RPBE gives a (001)-oriented film of Ag2In5 (film thickness ~7 Å, {210}-oriented with respect to the parent cubic axes) (remark: doubtful) a density of states within about 0.2 eV of the Fermi level of 0.386 states/eV per atom.
MACE-MPA-0 (machine-learned potential) predicts that LiSr3SbO6 (space group R-3c, No. 167) has a formation energy of -2.54 eV per atom.